MACE-MPA-0 (machine-learned potential) predicts that Au2GaSn2 intermetallic (space group #36) has an average volume per atom of 25.2 Å³/atom.